Simulation summary

Crystal, Symmetry, Method, Result
cubic BiPdTe, P2_13, r2SCAN+rVV10, number of electrons in occupied 5s states per Te atom 1.8; band center ε_5s − EF of occupied Te states -11.71 eV; number of electrons in occupied 5p states per Te atom 4.2; band center ε_5p − EF of occupied Te states -3.41 eV
orthorhombic La3CS2, Fddd, r²SCAN, number of electrons in occupied 5d states per La atom 1.9; number of electrons in occupied 4f states per La atom 0.2; band center ε_4f − EF of occupied La states -2.39 eV; number of electrons in occupied 2p states per C atom 3.2; band center ε_2p − EF of occupied C states -1.46 eV; number of electrons in occupied 3p states per S atom 4.6
monoclinic Ag3Sn4Te8, C2/m, r2SCAN+rVV10, number of electrons in occupied 4d states per Ag atom 9.8; band center ε_4d − EF of occupied Ag states -4.29 eV; number of electrons in occupied 5s states per Sn atom 1.6; band center ε_5s − EF of occupied Sn states -6.94 eV; number of electrons in occupied 5p states per Sn atom 2.2; number of electrons in occupied 5s states per Te atom 1.8
Sr2ScRh4Sn3, P-4m2, r²SCAN, number of electrons in occupied 5p states per Sn atom 2.9; band center ε_5p − EF of occupied Sn states -2.97 eV